First-principles data

ScGe (space group No. 63), (001) face, 16.8 Å thick film
functional: DFT (PBE)
remark: doubtful: it includes the strain energy of another functional's geometry
surface energy per unit area: 1.13 J/m2

PbSeO3 (space group No. 11)
functional: DFT-LDA
calculated band gap E_g: 2.69 eV
lab value: band gap 3.17 eV

BiSbTe3 (space group C2/m), neutral Bi-on-Sb antisite, 30-atom cell
functional: PBE+D3(BJ)
mean radial displacement of the defect's first coordination shell (positive outward): 0.055 Å
max. displacement of host atoms: 0.076 Å

IrTi3Si4 (space group No. 6)
functional: DFT (r2SCAN)
cell length a: 4.915 Å
unit-cell edge length b: 3.759 Å
cell parameter along the c axis: 6.223 Å

InAlO3 (space group R3c)
functional: DFT (PBE)
volume: 10.5 A^3/atom

Si4Ge3C (space group P-43m), As substituting for Ge, 1 in 24
functional: DFT-LDA
density of electronic states g(E) within roughly 0.4 eV on either side of the Fermi level: 0.115 states/eV per atom

Ga3Al3In2As8 (space group No. 5)
functional: HSE03
remark: doubtful: it includes the strain energy of another functional's geometry
InGa3As4–InAl3As4 mixing energy (Amm2 endmembers as reference): 1.600 meV atom⁻¹

MoReS2Se2 (space group No. 12), point defect Sb_Se (next to 1 Mo and 2 Re), doped with 25% antimony
functional: DFT (PBEsol)
density of electronic states g(E) within roughly 0.4 eV on either side of the Fermi level: 0.259 states/eV per atom

Sn8CuAu (space group No. 21), (010) face, 5.9 Å thick film
functional: DFT (PBE)
surface energy per unit area: 0.27 J/m2

Ge5SiAsP5 (space group Cm), sheet, 3 layers
functional: r2SCAN+D3(BJ)
cleavage energy: 0.36 J/m2

MnB2 (space group No. 191), point defect B_i⁰, 24-atom supercell, B-rich conditions
functional: DFT (PBEsol)
ΔE_f: 4.01 eV

4H-ZnS, (10-10) face, 6.7 Å thick film
functional: PBEsol+D3
remark: doubtful: it includes the strain energy of another functional's geometry
surface energy per unit area: 0.85 J/m2

Bi3Ba4 (space group No. 220), point defect Pb_Bi, 1 out of 12
functional: DFT (PBEsol)
remark: doubtful
density of electronic states g(E) within roughly 0.4 eV on either side of the Fermi level: 0.652 states/eV per atom

MnP-type NiSi, point defect Al_Si, 1 out of 16
functional: MACE-MPA-0 (machine-learned potential)
energy of substitution: -0.06 eV

TiSi3C4 (space group No. 156), (11-20) face, 7.8 Å thick film
functional: PET-OMAD-S+D3(BJ) (machine-learned potential)
surface energy per unit area: 2.82 J/m2

NiPtSi2 (space group No. 99), (110) face, 6.9 Å thick film
functional: revPBE
density of electronic states g(E) within roughly 0.2 eV on either side of the Fermi level: 0.276 states/eV per atom

V2CoO6 (space group No. 12), point defect v_V⁰, 27 atoms per supercell
functional: DFT (PBE)
M_tot per cell: 10 Bohr magnetons
maximum site-projected spin moment: 2.718 Bohr magnetons

ZrSn2Se6 (space group C2/m), sheet, 1 layer
functional: HSE03
CBM depth below vacuum: 5.55 eV

double perovskite WMgSr2O6 (space group No. 87), (100) face, 8.3 Å thick film
functional: DFT (PBEsol)
valence band maximum below the vacuum level: 5.41 eV

Ga3Te2Se, sheet
functional: DFT (PBEsol)
valence band maximum below the vacuum level: 5.13 eV

ordered GaP0.5As0.5 (space group No. 115), (100) face, 17.7 Å thick film
functional: DFT-LDA
remark: doubtful: it includes the strain energy of another functional's geometry
surface energy per unit area: 0.88 J/m2

CuAl2-type Fe2B, (101) face, 8.0 Å thick film
functional: DFT-LDA
E_vac − E_F: 4.73 eV
lab value: Fe2B (I4/mcm): work function 3.3 eV

MoSTe (space group No. 186)
functional: r2SCAN+D3(BJ)
volume: 21.2 A^3/atom

NiCoHfY (space group No. 26), (010) face, 10.3 Å thick film
functional: DFT (PBE)
density of electronic states g(E) within roughly 0.2 eV on either side of the Fermi level: 0.838 states/eV per atom

TiTaS2Te2 (space group C2/m), sheet, 1 layer
functional: PBE+D3(BJ)
cleavage energy: 0.54 J/m2

AlIn2GaN4 (space group Pm)
functional: DFT (PBE)
bulk modulus: 144 GPa

B2SbAs (space group No. 160)
functional: DFT (PBEsol)
volume: 15.8 A^3/atom

NaCl-type SrS, (001) face, 14.9 Å thick film
functional: PBE+D3(BJ)
surface energy per unit area: 0.59 J/m2

NiCoSi4 (space group No. 166), (11-20) face, 3.8 Å thick film
functional: DFT (PBEsol)
E_vac − E_F: 4.73 eV

GaN, (110)-cut slab, thickness: approx. 10 Å
functional: DFT (PBEsol)
calculated band gap E_g: 1.59 eV

GeSi5N8 (space group Pm), B substituting for Si (site 1 of 5), 1 in 10
functional: DFT (PBE)
remark: doubtful
M_tot per cell: 0.441 Bohr magnetons
maximum site-projected spin moment: 0.186 Bohr magnetons

Ti (space group P6/mmm), (0001) surface, 10.4 Å film
functional: DFT (PBE)
density of electronic states g(E) within roughly 0.2 eV on either side of the Fermi level: 1.397 states/eV per atom